Simulation summary

r²SCAN+rVV10 gives the reaction SiMe3Cl → SiMe3* + Cl* (dissociative adsorption) on clean Si(100)-p(2×2) with buckled dimers (1.18 nm² cell) a d(Si–Si) at the TS (bond formed) of 2.97 angstrom, a TS distance between the Cl and Si atoms that become bonded of 2.23 angstrom, a R(Si-Cl) in the transition-state geometry, bond broken of 2.41 angstrom and a lower bound on the imaginary vibrational wavenumber of the transition state of 102 cm^-1.